Simulation summary

DFT-PBEsol run on Be4CsSb3 [No. 123], with the lattice vectors of CsBe4As3 finished: electronic DOS in a window of about ±0.2 eV centered on the Fermi energy = 0.101 states/eV per atom
PET-OMat-S (machine-learned potential) run on Pt2NiCu9 [Cmmm], +1.5% biaxial strain in the (001) plane finished: volume = 13 A^3/atom
PET-OMat-S (machine-learned potential) run on Cr6InSi [Pm-3], -2% biaxial strain in the (001) plane finished: volume = 12 A^3/atom
SevenNet-l3i5 (machine-learned potential) run on Ag12W [No. 204] finished: volume = 19 A^3/atom
MACE-MPA-0 (machine-learned potential) run on Mg2Ba2As2O [No. 139] (remark: without LO-TO splitting) finished: ω_max(Γ) = 291 cm-1
DFT-PBEsol run on Mn2LaGeSi [No. 107], AFM stacking of FM (110) layers finished: ρ = 6.832 g/cc, nearest-neighbor distance averaged over all atoms = 2.523 angstrom
rVV10 run on Tl4SSe [C2/m], -2.4% biaxial strain in the (010) plane, other dimensions held finished: electronic DOS in a window of about ±0.2 eV centered on the Fermi energy = 0.080 states/eV per atom, E_strain = 6.759 meV/atom, direction-averaged in-plane stress σip (positive for tension) = -1.485 GPa
sX-LDA run on Ti5WFe4 [P4/mmm], at 4 GPa finished: calculated band gap = 0.0 eV
MACE-MPA-0 (machine-learned potential) run on GdSCl [No. 129] finished: volume = 22 A^3/atom
DFT-PBEsol run on CsScTe2O8 [No. 164], with the lattice vectors of ScCsSe2O8 finished: CBM effective mass = 0.52 m_0
hybrid DFT (HSE06) run on Ga4SnO7 [No. 7] (remark: doubtful: it includes the strain energy of another functional's geometry) finished: ΔEf = -1.7 eV per atom
DFT (LDA) run on Ru3ZrN4 [No. 65], under 12 GPa pressure finished: electronic DOS in a window of about ±0.2 eV centered on the Fermi energy = 0.928 states/eV per atom